When Be on Al's site next to Ga on Al's site in wurtzite AlN (P63mc) (charge -1, atom: Be with 4 N at 1.82 to 1.84 Å, part of the defect) is calculated with r²SCAN, the ground-state partial charge on beryllium from Bader analysis is 1.71 e. When vacancy-mediated migration of beryllium in AlRu (Pm3̄m) (on the Ru sublattice, in a pair with one Ru vacancy) is calculated with r²SCAN, the Bader charge on Be at the saddle point is 0.63 e, the magnetic moment of Be at the transition state is 0 Bohr magnetons, the saddle-point relaxation volume is 0.8 Å^3, the d_min(Be-Al) at the TS is 2.57 angstrom and the d_min(Be-Ru) at the TS is 2.71 angstrom. We ran r²SCAN on the Be_N defect in Ta₄N₃ (I4/mmm) (rocksalt superstructure with ordered vacancies, minimum over the inequivalent sites) and found that its q_Bader(Be) is 0.16 e, its local magnetic moment on Be is 0 Bohr magnetons, its relaxation volume is 5.4 Å^3 and its closest Be-Ta contact is 2.22 angstrom. We ran r²SCAN on a nearest-neighbor V_O–F_O pair in wurtzite BeO (P6₃mc) (charge -1, atom: Be with 2 O at 1.80 Å and 4 Be at 2.11 to 2.21 Å, 1.1 Å from the defect) (remark: leaves out electrons in basins with no nucleus) and found that its ground-state partial charge on beryllium from Bader analysis is 1.45 e and its defect-induced change in the Bader charge on beryllium is -0.27 e. We ran r²SCAN on BeTe (F4̄3m) and found that its Be Bader charge in its BeTe_4 coordination unit is 1.53 e and its Te Bader charge in its TeBe_4 coordination unit is -1.53 e. When a nearest-neighbor Ti_Ga–Be_Ga pair in monoclinic Ga₂O₃ (charge 0, on the Ga site with 4 O at 1.84 to 1.87 Å and the Ga site with 6 O at 1.94 to 2.08 Å, atom: Be with 4 O at 1.61 to 1.87 Å, part of the defect) is calculated with r²SCAN, the ground-state partial charge on beryllium from Bader analysis is 1.75 e. When the Be_Hf defect in HfB₂ (P6/mmm) is calculated with r²SCAN, the q_Bader(Be) is 1.67 e, the local magnetic moment on Be is 0 Bohr magnetons, the relaxation volume is -3.4 Å^3 and the closest Be-B contact is 2.07 angstrom. When vacancy-mediated migration of beryllium in TiC (Fm3̄m) (on the C sublattice, in a pair with one C vacancy) is calculated with r²SCAN, the Bader charge on Be at the saddle point is 0.21 e, the magnetic moment of Be at the transition state is 0 Bohr magnetons, the saddle-point relaxation volume is 11.9 Å^3 and the d_min(Be-C) at the TS is 1.70 angstrom. We ran r²SCAN on Beᵢ diffusion in Nb (Im3̄m) and found that its Bader charge on Be at the saddle point is 0.07 e, its magnetic moment of Be at the transition state is 0 Bohr magnetons, its saddle-point relaxation volume is 13.7 Å^3 and its d_min(Be-Nb) at the TS is 2.18 angstrom. We ran r²SCAN on Be migration by the interstitial mechanism in MoP (P-6m2) and found that its Bader charge on Be at the saddle point is 1.51 e, its magnetic moment of Be at the transition state is 0 Bohr magnetons, its saddle-point relaxation volume is 8.8 Å^3, its d_min(Be-Mo) at the TS is 2.14 angstrom and its d_min(Be-P) at the TS is 2.41 angstrom.